Within PBEsol on r²SCAN geometries, interstitial Ir in TiAlN2 in I41/amd (an ordered alloy) (remark: not checked against measurements) is found to have a dissolution energy of Ir, referenced to bulk Ir of 9.39 eV.
Within PBEsol on r²SCAN geometries, a Mn-for-Si substitution (MnSi) in titanium carbosilicide in P6_3/mmc (remark: not checked against measurements) is found to have a solution energy of Mn relative to bulk Mn and bulk Si of 2.01 eV.
Within PBEsol on rescaled r²SCAN geometries, C trapped at a vacancy of O in ruthenia in P4_2/mnm (C neighboring 3 Ru, incl. O vacancy formation, μ_C from CH4 with H2 as product, μ_O from pure O) (remark: not checked against measurements; run without spin, though r2SCAN would give the crystal moments) is found to have a solution energy without ZPE correction of 5.16 eV and a solution energy including r2SCAN zero-point energy of 4.61 eV.
Within r2SCAN, substitutional Sb (SbNb) in columbium in Im-3m (remark: not checked against measurements) is found to have a dissolution energy of Sb, referenced to bulk Sb of -1.20 eV.
Within RPBE on rescaled r²SCAN geometries, Cl trapped at a vacancy of Nb in niobium trialuminide in I4/mmm (Nb vacancy creation plus Cl insertion beside 8 Al, chemical potentials set by Cl2 gas and pure niobium) (remark: not checked against measurements) is found to have a solution energy without ZPE correction of 3.09 eV and a solution energy including r2SCAN zero-point energy of 3.11 eV.
Within RPBE on r²SCAN geometries, interstitial Re (Re_i) in iridium monosilicide in Pnma (remark: not checked against measurements) is found to have a dissolution energy of Re, referenced to bulk Re of 2.71 eV.
Within optB86b-vdW on r²SCAN geometries, K on Ti's site in TiB2 in P6/mmm (rich limits set by the pure elements or spontaneous vacancies, ignoring other compounds) (remark: not checked against measurements; may not be converged with the cell's size) is found to have a K impurity formation energy in the Ti-rich limit, referenced to bulk K of 9.13 eV and a K impurity formation energy in the B-rich limit, referenced to bulk K of 5.84 eV.
Within HSE06 on r²SCAN geometries, interstitially incorporated In in amorphous Zr2Al2O7 (net charge 0, mean of per-cell minimum-energy sites) (remark: not checked against measurements; a learned potential made the glass; charge or spin leaves the guest in some cells) is found to have a solution energy relative to an isolated In atom of 0.81 eV.
Within r2SCAN, O trapped at a vacancy of Ti in TiTaN2 in I4_1/amd (O next to 1 Ti and 2 Ta and 3 N, including the vacancy's formation, O taken from H2O with release of H2, removed Ti referred to the pure element) (remark: not checked against measurements; the real crystal is probably full of vacancies, unlike this ideal one) is found to have a solution energy without ZPE correction of 3.40 eV and a heat of solution with zero-point correction of 3.21 eV.
Within PBEsol on r²SCAN geometries, a Sn-for-Ni substitution (SnNi) in trinickel silicide in Pm-3m (remark: not checked against measurements) is found to have a solution energy of Sn relative to bulk Sn and bulk Ni of 1.89 eV.
interstitially incorporated Ca in amorphous La2Si2O7 (net charge 0, mean of per-cell minimum-energy sites) was studied in DD-PBE0 on r²SCAN geometries (remark: not checked against measurements; a learned potential made the glass), where its solution energy relative to an isolated Ca atom equals -2.55 eV.
Within PBEsol on r²SCAN geometries, Co on Si's site in RhSi in Pnma (remark: not checked against measurements) is found to have a solution energy of Co relative to bulk Co and bulk Si of 3.23 eV.